First-principles data

r²SCAN predicts that Hf1 Mo1 Nb2 (Immm) has a lattice parameter along the a axis of 3.289 Å, a b of 4.721 Å, a unit-cell edge length c of 9.395 Å, a mass per unit volume of 10.48 g/cc and a nearest-neighbor distance averaged over all atoms of 2.768 Å.
PET-OMAD-S+D3(BJ) (machine-learned potential) predicts that CaMgAgAlS4 (I-4) has a θD from elastic constants of 217.4 K.
DD-r²SCANH gives Al1 As1 O4 (Cmcm) (on the lattice of AlPO4) a calculated lowest direct bandgap of 7.386 eV.
LDA predicts that Ba1 O4 Y2 (Cmcm) (remark: doubtful: it includes the strain energy of another functional's geometry) has a ΔEf of -3.67 eV atom⁻¹.
LDA gives Nb3 Ta4 W1 (P4/mmm) (remark: doubtful: it includes the strain energy of another functional's geometry) a ΔEf of 0.00 eV atom⁻¹.
LDA predicts that C3 Si3 Sn2 (Pm) has a DOS within ~0.2 eV of EF of 0.182 states/eV per atom.
HISS gives Fe1 In1 Mn2 (P4/mmm) (remark: doubtful: this method may have relaxed the cell to another structure than the given one) a softest optical mode frequency at q = 0 (negative if unstable) of 137.5 cm^-1.
r²SCAN gives Hf2 Sc9 Zr1 (Immm) (-0.75% uniaxial strain along [010]) a softest optical mode frequency at q = 0 (negative if unstable) of 71.68 cm^-1.
r²SCAN gives Ba1 Ca1 Cu2 Si2 (P3̄m1) a ΔEf of -0.36 eV atom⁻¹.
LDA predicts that Pd2PtAl (P4/mmm) has a bulk modulus B of 227 GPa.
BEEF-vdW gives Nb3 Pd1 (P4/mmm) a ΔEf of -0.08 eV atom⁻¹.
optPBE-vdW gives Co1 Ir1 Si2 Sr1 (I4̄m2) a DOS within ~0.2 eV of EF of 0.360 states/eV per atom.